cubic ScAl (space group Pm-3m), Ar$_{i}$, lowest-energy site, Ar coordinated by 2 Al and 4 Sc, host Al pushed off lattice sites by DFT (r2SCAN) -> closest Ar-Al contact 2.41 angstrom, closest Ar-Sc contact 2.53 angstrom, d(Ar–V_Al) with the vacancy at the nearest ideal Al site 1.69 angstrom